Simulation summary

Q: What does r2SCAN+rVV10//rev-vdW-DF2 give for the reaction Ru(Me-amd)2(CO)2(g) + AlH(CH3)2(g) → RuAl(s) + 3 C2H4(g) + 4 HCN(g) + 2 CO(g) + 9/2 H2(g) (Me-amd: N,N'-dimethylacetamidinate) (remark: this method missed its lab check, putting depositions too far uphill)?
A: The ΔEel for the reaction is 10.05 eV, the Gibbs reaction energy at 200 °C, all gases at 1 bar each is 1.20 eV, the Gibbs reaction energy at 300 °C, all gases at 1 bar each is -0.36 eV and the Gibbs reaction energy at 400 °C, all gases at 1 bar each is -1.92 eV.

Task: estimate the optB88-vdW//rev-vdW-DF2 result for the elementary step AlI3* → AlI2* + I* on CoAl(110) (Al/Co termination, PF3 precoverage 3.3 nm⁻²) (0.91 nm² surface supercell) (remark: the same calculation in rev-vdW-DF2 missed its lab check on clean surfaces' barriers; the layer rearranges into a higher form than its reference, and a lower one may exist).
Answer: transition-state level on the energy profile, with the gas-phase reactant as zero -1.83 eV and change in transition-state energy from the clean surface, with both energies relative to the gas 1.45 eV

Task: estimate the PBE0-D3(BJ)//ωB97X-D3(BJ) result for the initial complex formed between Mo(OH)3Cl2 and H2O in the gas phase before protolytic cleavage to Mo(OH)4Cl and HCl (S = 1/2) (remark: not checked against measurements).
Answer: enthalpy minus the summed enthalpies of the isolated reactants, all at 298 K -49.1 kJ/mol

Q: What does r2SCAN+rVV10 give for a gain peak (mostly the up-and-down vibration of H bonded to three Co) in the infrared difference spectrum (after less before, reacting groups only, field normal to the surface, 20 cm-1 line width) of the step aniline → NHPh* + H* (aniline dissociates at a bond to H) on bare Co(0001) surface (0.8 nm² supercell) (remark: not checked against measurements; the product may have lower forms)?
A: The per-cell gain in infrared absorption intensity, given as that of one equally tall line is 2.4 km/mol.